DFT results

With DFT-r2SCAN, we obtain for Al2TcLi (Fm-3m) a density ρ of 4.77 g/cm^3, an energy relative to competing phases of 116 meV per atom, an E_coh of 4.03 eV atom⁻¹ and an electronic density of states at the Fermi level N(E_F) of 0.37 per eV per atom.
With r2SCAN+rVV10, we obtain for RhNaCs2F6 (Fm-3m) a density ρ of 5.19 g/cm^3, an energy relative to competing phases of -56 meV per atom and an E_coh of 4.08 eV atom⁻¹.